DFT results

Crystal, Symmetry, System, Functional, Remark, Total spin magnetic moment of the cell [μB], Largest single-site spin moment (m_max) [μB]
orthorhombic RhAgGeS4, Imma, "phosphorus-on-sulfur substitution (next to 1 Ag, 1 Ge and 2 Rh), site fraction 1/16", optB86b-vdW, doubtful, 0.005, 0.001
orthorhombic CaF2, Pnma, "neutral vacancy on the fluorine sublattice (4-fold site), cell size N_atoms = 24", PBEsol, -, 1, 0.050
trigonal Sn3Zr2S5Se5, P3m1, "bromine-on-selenium substitution (site 5 of 5), site fraction 1/15", rVV10, doubtful, 0.405, 0.071
tetragonal ZnCdMg2O4, I-42m, "silver-on-cadmium substitution, site fraction 1/8", PBEsol, -, 1, 0.281
thortveitite-type Lu2Si2O7, -, "bismuth-on-silicon substitution, site fraction 1/8", LDA, -, 1, 0.276
Pb5CdS6, P-3m1, "Ga substituting for Cd, 1 in 4", PBEsol, "doubtful: the moment doesn't fit the electron count, so bands are partly filled on this k-mesh", 0.778, 0.177
delafossite CuScO2, R-3m, "selenium-on-copper substitution, site fraction 1/7", optB86b-vdW, -, 0.999, 0.251
monoclinic TiBaF5, C2/c, "neutral vacancy on the fluorine sublattice (site 1 of 3), cell size N_atoms = 42", r²SCAN+D3(BJ), -, 7, 0.880
rock-salt GaN, -, "calcium-on-gallium substitution, site fraction 1/16", r2SCAN, doubtful, 0.437, 0.034
orthorhombic Zn3BeO4, Pmn21, "silver-on-zinc substitution (site 1 of 2), site fraction 1/12", PBEsol, -, 0.999, 0.297
hexagonal MnLiBO3, P-6, "lead-on-lithium substitution, site fraction 1/6", BEEF-vdW, not the ground state, 29, 4.486
monoclinic Ta2LuYO8, C2, "fluorine-on-oxygen substitution (site 4 of 4), dopant: F, 6.25%", r2SCAN, -, 1, 0.638